Calculated properties

a regular As-As bond with added 2 F near the interface of Al2O3 on As-terminated In0.5Ga0.5As(001) (1.2 Å into the In0.5Ga0.5As from interface 1, the upper As-terminated (001) face of In0.5Ga0.5As against Al2O3) was studied in DFT (r2SCAN) (remark: one site in one model; a metastable level in HSE06; the passivant doesn't stay bonded at the defect; the defect moves or rebonds away from this site; includes a wider rearrangement of the stack; the same calculation in HSE06 missed its lab check), where its (-1/-2) charge transition level above the VBM of In0.5Ga0.5As equals 0.17 eV.
Within hybrid DFT (HSE06), a vacant In site close to the coherent, pseudomorphic In0.5Ga0.5As/InP(001) interface (0.8 Å into InP from interface 1, local environment 2 As + 2 P) (remark: one site in one model; a metastable level; a broken-symmetry spin state; this method missed its lab check) is found to have a (-1/-2) charge transition level above the VBM of In0.5Ga0.5As of 0.20 eV, a trap depth below the In0.5Ga0.5As conduction band edge, -1/-2 transition of 0.31 eV, a (-1/-2) charge transition level above the VBM of InP of 0.67 eV and a trap depth below the InP conduction band edge, -1/-2 transition of 0.66 eV.